First-principles data

[r2SCAN] La2Fe2O3S2 (I4/mmm), +2.4% uniaxial strain along [110], other dimensions held: avg. NN distance rNN = 2.319 Å, minimum first-shell coordination distance d_min of O = 2.037 Å, longest O–neighbour distance in the first coordination sphere = 2.379 Å
[r2SCAN] corundum-type Ti2O3 (R-3c), +3% uniaxial strain along [1-100], other dimensions held: avg. NN distance rNN = 2.033 Å, minimum first-shell coordination distance d_min of O = 2.028 Å, longest O–neighbour distance in the first coordination sphere = 2.092 Å
[r2SCAN] ScNi2Ga7 (I4/mmm), on the lattice of ScPt2Ga7: avg. NN distance rNN = 2.574 Å, average of the 8 shortest interatomic distances from the Ni site = 2.519 Å
[r2SCAN] HgCdSeTe (P-4m2), on the lattice of HgZnSeTe: avg. NN distance rNN = 2.638 Å, average of the 4 shortest interatomic distances from the Cd site = 2.648 Å
[PBEsol] In2Se (C2/m), +2.4% biaxial strain in the (100) plane, other dimensions held: avg. NN distance rNN = 2.826 Å, minimum first-shell coordination distance d_min of Se = 2.782 Å, longest Se–neighbour distance in the first coordination sphere = 2.950 Å
[HSE06] KVN2 (Fd-3m), on the lattice of RbVN2: avg. NN distance rNN = 2.184 Å, average of the 20 shortest interatomic distances from the K site = 3.465 Å
[r2SCAN] Ge3Sn8C (P3m1), +3% biaxial strain in the (0001) plane, other dimensions held: avg. NN distance rNN = 2.599 Å, minimum first-shell coordination distance d_min of Sn = 2.636 Å, longest Sn–neighbour distance in the first coordination sphere = 2.871 Å
[PBEsol] NbCrBa₂O₆ (Fm-3m, #225), +1.6% uniaxial strain along [111], other dimensions held (remark: not the ground state): avg. NN distance rNN = 2.169 Å, minimum first-shell coordination distance d_min of Ba = 2.824 Å, longest Ba–neighbour distance in the first coordination sphere = 2.857 Å
[PBEsol] GaIn₃P₂Sb₂ (Pm, #6), on the lattice of In3GaAs2Sb2: avg. NN distance rNN = 2.620 Å, average of the 4 shortest interatomic distances from the P site = 2.615 Å
[PBEsol] FeCo2Pd (P4/mmm), on the lattice of FeCo2Ni: avg. NN distance rNN = 2.458 Å, average of the 12 shortest interatomic distances from the Pd site = 2.464 Å
[PBEsol] YCo3Ni2 (P6/mmm), spins 120° order: avg. NN distance rNN = 2.459 Å
[HSE06] Zn₂Cd₆Se₅Te₃ (P3m1, #156), +2.25% shear strain between [0001] and [1-100]: avg. NN distance rNN = 2.632 Å, minimum first-shell coordination distance d_min of Se = 2.469 Å, longest Se–neighbour distance in the first coordination sphere = 2.675 Å